First-principles data

Experiment gives Cu3SbTe4 (phase not stated) a thermal conductivity of 5 W/(m K) (300 K). Calculations on tetragonal Cu$_{3}$SbTe$_{4}$ (I$\bar{4}$2m) with r2SCAN (remark: without scattering by electrons; metallic, and in good metals electrons carry most of the heat; the lattice part leaves out scattering by electrons, so may be too high) yield a lattice thermal conductivity along a at 300 K by the Boltzmann equation in r2SCAN of 6.33 W/(m K), a lattice thermal conductivity along b at 300 K by the Boltzmann equation in r2SCAN of 6.33 W/(m K), a lattice thermal conductivity along c at 300 K by the Boltzmann equation in r2SCAN of 5.13 W/(m K), a mean lattice thermal conductivity with one isotope of each element at 300 K by the Boltzmann equation in r2SCAN of 6.01 W/(m K) and a lattice thermal conductivity in its best direction at 300 K by the Boltzmann equation in r2SCAN of 6.33 W/(m K).
With r2SCAN, we obtain for rhombohedral Al4C3 (R-3m) a lattice thermal conductivity along a at 300 K by the Boltzmann equation in r2SCAN of 28.52 W/(m K), a lattice thermal conductivity along b at 300 K by the Boltzmann equation in r2SCAN of 28.52 W/(m K), a lattice thermal conductivity along c at 300 K by the Boltzmann equation in r2SCAN of 28.22 W/(m K), a free path beyond which half of the heat is carried at 300 K by the Boltzmann equation in r2SCAN of 53.9 nm, a mean lattice thermal conductivity with one isotope of each element at 300 K by the Boltzmann equation in r2SCAN of 28.47 W/(m K) and a share of the heat-carrying phonons' scattering that is by four-phonon collisions in r2SCAN at 300 K of 4.18 %.